First-principles data

1. (101) tetragonal Ba<sub>2</sub>LaRh surface (P4/nmm), thickness t = 4.0 Å: PBEsol specific surface energy 0.64 J m-2
2. CuHg2AlTe4 (Pmn21), As substituting for Te (site 1 of 3), 6.25% As: HSE06 (remark: doubtful: the k-mesh, or the interpolation on it, may be too coarse) calculated widest band gap in the vicinity of the Fermi level 0.952 eV
3. tetragonal GaIn<sub>8</sub> (I4/mmm): r²SCAN (remark: doubtful) D(E) averaged from about 0.4 eV below to about 0.4 eV above E<sub>F</sub> 0.378 states/eV per atom
4. orthorhombic AgPS (Pnma): PBEsol Debye temperature derived from elastic moduli 260.2 K